DFT results

In the lab, GaN (2H, P63mc) shows a band gap of 3.39 eV (direct). LDA predicts that GaN (space group #42) has a computed E_g of 1.01 eV.